α-cristobalite SiO2(101) with 4.9 single silanols per nm², reaction O-SiH2(NEt2)* + H2O2 → O-SiH2(OOH)* + HNEt2 (co-reactant's ligand exchange; following O-H* + SiH2(NEt2)2 → O-SiH2(NEt2)* + HNEt2; the grafted Si is bonded to one O of the surface), 1.63 nm² cell by RPBE//r2SCAN+rVV10 (remark: not checked against measurements) => pre-reaction adsorption energy (negative = energetically favorable) -0.30 eV, reaction energy ΔE at the best site sampled, with reactants and products at infinite separation -0.78 eV